compound; space group; system; functional; remark; result
gas-phase reaction Ge(NEtMe)2 → GeH(NEtMe) + MeN=CHMe; -; -; ωB97M(2)//PBE0-D3(BJ); not checked against measurements; reaction enthalpy ΔHr at T = 298 K 124.1 kJ/mol
cubic Al-Sc compound Al₃Sc; #221; substrate-free layer, 0.72 nm thick, parallel to the (110) plane, 5 atomic layers, both faces Al-terminated, with 4.2 F atoms/nm² adsorbed in an ordered layer on the top face, 300 K, current along [1-10]; PBEsol on rescaled r²SCAN geometries; not checked against measurements; "ballistic conductance per unit width G/W 5.14 G₀/nm; ballistic conductance normalised to cross-sectional area 0.553 ×10¹⁵ S/m²; Sharvin conductance per unit area relative to the bulk value 0.960; fraction of bulk conductivity at the same constant scattering time 0.604; ballistic conductance relative to the clean film along the same crystal direction 0.839"
adsorbed Al(CH₃)₃ on NiAl(110) (mixed Al/Ni termination, CO precoverage 8.5 nm⁻²); -; 0.94 nm² cell; RPBE//rev-vdW-DF2; "the same calculation in rev-vdW-DF2 missed its lab check on clean surfaces; it may split as it lands"; E_ads (negative if bound) 0.18 eV
gas-phase dissociative ionization e⁻ + SiH2(py) → SiH(py)⁺ + H + 2 e⁻; -; py: pyridine; ωB97M-V//ωB97X-D3(BJ); not checked against measurements; thermochemical threshold Eth(0 K) 8.86 eV